First-principles data

Formula	Space group	Method	E_form [eV atom⁻¹]	experimental value
Ga1 La1 Pr4	P-3m1	PBEsol	-0.09	-
SnO2 (tin(IV) oxide)	P42/mmc	r2SCAN+rVV10	-1.09	SnO2 (P42/mnm): formation enthalpy -577.6 kJ/mol (298 K)